Calculated properties

Compound; Symmetry; Case; Functional; Remark; Result; expt.
monoclinic BiF7Ru; C2/m, No. 12; -; r2SCAN+rVV10; -; calculated band gap 0.91 eV; -
tetragonal AgGaTe2; I-42d, No. 122; -; r²SCAN; -; "shear modulus 18 GPa; Young's modulus 47 GPa"; -
monoclinic AgC3Zn5; Pc, No. 7; -; r²SCAN; -; volume 13.3 Å³/atom; -
Hf12Zr3CrC16; Im-3m; -; r²SCAN; -; bulk modulus 237 GPa; -
orthorhombic AgLaV2; Cmcm, No. 63; -; r²SCAN; -; volume 21.3 Å³/atom; -
orthorhombic Nb2Sr; Pmma, No. 51; -; r²SCAN; -; energy of formation 0.05 eV/atom; -
tetragonal Al3Co2Cu; P4/mmm, No. 123; double counting: fixed, bands: pbesol, kelvin: 600; PBEsol+DMFT at 600 K with a fixed double counting, paramagnetic; -; "paramagnet's gap by DMFT 0.0 eV; mass enhancement by DMFT 1.41; electronic heat capacity coefficient γ by DMFT, per formula unit 8.3 mJ/(mol K²); paramagnet's largest lasting local moment along one axis by DMFT 0.19 μB; largest instantaneous local moment along one axis by DMFT 1.32 μB"; -
tetragonal Ir2NbZn; I4/mmm, No. 139; -; r²SCAN; -; net moment 0.00 μB/atom; -
tetragonal AlCo4Fe3; P4/mbm, No. 127; double counting: fixed, kelvin: 600; PBEsol+DMFT at 600 K with a fixed double counting, paramagnetic; -; "paramagnet's gap by DMFT 0.0 eV; paramagnet's largest lasting local moment along one axis by DMFT 2.50 μB; largest instantaneous local moment along one axis by DMFT 2.71 μB"; -
orthorhombic Ag3GaSe4Sr; I222, No. 23; -; r²SCAN; -; energy of formation -0.78 eV/atom; -
orthorhombic Al3BiTe3; C2221, No. 20; -; r2SCAN+rVV10; -; volume 31.8 Å³/atom; -
AlSbO4; P-421m; -; r2SCAN+rVV10; -; "density 5.79 g/cm³; energy above competing phases -107 meV/atom; cohesive energy 5.37 eV/atom"; -
cubic spinel O4SiZn2; -; -; HSE06; -; calculated band gap 4.58 eV; O4SiZn2 (willemite, R-3): band gap = 5.4 eV
Fe5Co2; R-3m; (10-14) surface; r²SCAN; -; surface energy 2.79 J/m2; -
tetragonal MnNb6O4; P4/mmm, No. 123; -; r²SCAN; -; energy of formation -1.56 eV/atom; -
monoclinic CoS6Zr3; Cm, No. 8; -; r²SCAN; the magnetic order is undecided; largest atomic moment 1.56 μB; -
BiCrBPTe6; P-1; -; r2SCAN+rVV10; -; energy of formation -0.18 eV/atom; -
KSrSb; F-43m; -; HSE06; -; calculated least direct gap 2.17 eV; -
monoclinic AsInMnO5; Cc, No. 9; -; r2SCAN+U+rVV10; -; "density 5.18 g/cm³; energy above competing phases 23 meV/atom"; -
trigonal InMo2N5Th; P3, No. 143; -; r²SCAN; -; volume 13.4 Å³/atom; -
Al2Ge2O7; P-1; -; r2SCAN, quasi-harmonic to first order; -; "mean linear thermal expansion at 300 K by r2SCAN 5.7 10⁻⁶/K; mean linear thermal expansion from 300 to 1000 K by r2SCAN 7.5 10⁻⁶/K; mean Grüneisen parameter at 300 K by r2SCAN 1.27; thermal pressure coefficient at 300 K by r2SCAN 3.84 MPa/K"; -
1T-S2V; -; -; PBEsol+DMFT at 600 K with a fixed double counting, paramagnetic; -; "paramagnet's gap by DMFT 0.0 eV; mass enhancement by DMFT 1.46; electronic heat capacity coefficient γ by DMFT, per formula unit 10.5 mJ/(mol K²); largest instantaneous local moment along one axis by DMFT 1.84 μB; paramagnet's largest lasting local moment along one axis by DMFT 0.46 μB"; -
orthorhombic FeGeTi; Pnma, No. 62; double counting: fixed, bands: pbesol, kelvin: 600; PBEsol+DMFT at 600 K with a fixed double counting; -; magnetic ions' share of the states at the poorer edge of the gap by DMFT, taken as 0 if there is no gap or a wide band sets it 0.00 %; -
ZnCoO2; P-4m2; -; r2SCAN+U; -; "shear modulus 39 GPa; Young's modulus 108 GPa"; -